First-principles data

Task: estimate the r2SCAN+rVV10 result for a full inhibitor layer of bis(dimethylamino)dimethylsilane (bound by SiMe2(NMe2)2 + H* → SiC4H12N* + C2H7N) on amorphous Ta<sub>2</sub>O<sub>5</sub> surface bearing 4.7 OH groups per nm² (inhibitor coverage 3.1 nm⁻² (molecules), 1.27 nm² cell) (remark: one patch of a glass that a learned potential made; the slab has a lower form).
Answer: mean d(Si-O) of the bonds to the surface 1.65 Å, mean net Bader charge of the largest adsorbed fragment per molecule 0.87 e and shift in the slab cell's dipole moment on inhibitor coverage, relative to the uninhibited surface (positive end towards vacuum counted as positive) 0.32 e Å